1. YAG (Al$_{5}$Y$_{3}$O$_{12}$) (space group Ia-3d, cubic), Re$_{\mathrm{Al}}$, at the 16a Wyckoff position with 6 O nearest neighbours, average distance 1.92 Å: DD-RSH-CAM d$_{NN}$(Re–O) at q = +1 2.00 Å, displacement of Re from the lattice site in charge state +1 0.00 Å, d$_{NN}$(Re–O) at q = 0 2.03 Å, displacement of Re from the lattice site in charge state 0 0.00 Å, d$_{NN}$(Re–O) at q = -2 2.12 Å, displacement of Re from the lattice site in charge state -2 0.35 Å
2. monoclinic HfO$_{2}$ (space group P2$_{1}$/c, monoclinic), Re$_{\mathrm{Hf}}$: r2SCAN d$_{NN}$(Re–O) at q = -4 2.04 Å, displacement of Re from the lattice site in charge state -4 0.53 Å, d$_{NN}$(Re–O) at q = -5 2.10 Å, displacement of Re from the lattice site in charge state -5 0.60 Å